First-principles data

LAK run on ordered AuIn0.5Ga0.5O2 [No. 12] finished: calculated band gap = 0.42 eV
GGA-PBEsol run on CoOSZn [No. 156], (0001) in-plane biaxial strain of +1.2% finished: calculated band gap = 0.00 eV